First-principles data

| formula | symmetry | case | method | result |
|---|---|---|---|---|
| O9SnSr3Ti2 | P-3m1, No. 164 | -1.2% uniaxial strain parallel to [11-20] | HSE06 | calculated band gap 4.17 eV |
| Ni2PtMn | P4/mmm | on the lattice of Ni2PtPd | optB88-vdW | magnetic moment 1.24 Bohr magnetons per atom |
| Ag2AlGaSSe3 | P1, No. 1 | - | HSE06 | electron effective mass 0.16 m_e |
| KLiO2Zn | P3m1, No. 156 | - | B1WC | calculated band gap 3.21 eV |